1. non-crystalline InGaZnO$_4$, O atom (bonded to 2 In and 2 Zn; 3.42 Å from the defect) at interstitial H (charge -1; as a hydroxyl; nearest metals Ga at 2.3 Å, Ga at 2.4 Å, Zn at 2.4 Å, In at 2.6 Å and Zn at 2.7 Å): r²SCAN (remark: such values missed their lab check; a learned potential made the glass; it may ionize in a larger cell; metals trap two of the electrons, and in HSE06 such forms are almost never as stable as charge +1; includes a lasting rearrangement of the glass) quadrupole coupling C_Q of ¹⁷O 3.33 MHz, field-gradient asymmetry η 0.67
2. gallium-doped zinc blende AlN, 83.3 at.% on the cation sublattice, zero external stress, random alloy modelled by one Ga$_{40}$Al$_8$N$_{48}$ SQS: GGA-PBEsol lattice constant a 4.478 Å
3. wurtzite GaN (P63mc), Fe on Ga's site next to a vacancy of N, charge +2, spin 2, about Cs symmetry, nucleus: Ga with 3 N at 1.87 to 1.88 Å, 3.66 Å from the atom with the most spin: HSE (remark: the isotropic part lacks core polarization) isotropic ⁶⁹Ga hyperfine coupling a 4.30 MHz, axial ⁶⁹Ga hyperfine coupling b (A∥ = a + 2b) -1.02 MHz
4. elementary step Rh(acac)2* → Rh(CH$_3$C(O)CHC(CH$_2$)O)(acac)* + H* over Rh(111), acac: acetylacetonate: harmonic transition-state theory on r2SCAN+rVV10//rev-vdW-DF2 (remark: the same calculation in rev-vdW-DF2 missed its lab check on barriers; the slab's lower magnetic state isn't used) log10 of the forward rate constant in s⁻¹ (200 °C) 10.8, log10 of the forward rate constant in s⁻¹ (300 °C) 11.3, log10 of the forward rate constant in s⁻¹ (400 °C) 11.7, log10 of the backward rate constant in s⁻¹ (300 °C, per site at unit coverages) 5.7
5. a-SiC:H with 42 at.% H (modeled as Si$_{40}$C$_{44}$H$_{60}$), one H2O molecule, most favorable site in one cell, center to nearest glass atom 2.37 Å before insertion, shortest contact after insertion 1.56 Å for H–H, no thermal motion: r2SCAN+rVV10 (remark: the glass is a bond-switching model) harmonic wavenumber of the guest with the glass held still (7th highest mode) 220 cm-1, harmonic wavenumber of the guest with the glass held still (8th highest mode) 110 cm-1, harmonic wavenumber of the guest with the glass held still (9th highest mode) 100 cm-1
6. free pair of neutral beryllium and selenium atoms, lowest electronic state found, relative to the separated-atom limit: scalar-relativistic PBE0 (remark: not checked against measurements) interaction energy (0.35 Å apart) 812.8 eV, interaction energy (0.4 Å apart) 593.6 eV, interaction energy (0.45 Å apart) 434.8 eV, interaction energy (0.5 Å apart) 320.0 eV, interaction energy (0.6 Å apart) 180.0 eV, interaction energy (0.7 Å apart) 107.6 eV
7. α-Al$_2$O$_3$(0001) (hydroxylated, 15.3 μ-OH/nm²), ordered monolayer of the aminosilane C15H35NSi (O-H* + R-SiMe2(NMe2) → O-SiMe2R* + HNMe2, R = undecyl), surface density 3.41 molecules per nm², 2 in each cell: r2SCAN+rVV10 on rev-vdW-DF2 geometries (remark: not checked against measurements) reaction energy per molecule (from the uncoated surface and the gas, negative if favourable) -0.29 eV
8. Na atom inserted into amorphous Cu$_{50}$Ta$_{50}$, geometry-optimized from the largest cavities, site average: RPBE on r2SCAN geometries (remark: the same calculation in r2SCAN missed its lab check; a learned potential made the glass; some hops end in hardly any well; single hops understate the barrier to diffusion) barrier of the easiest single hop 0.99 eV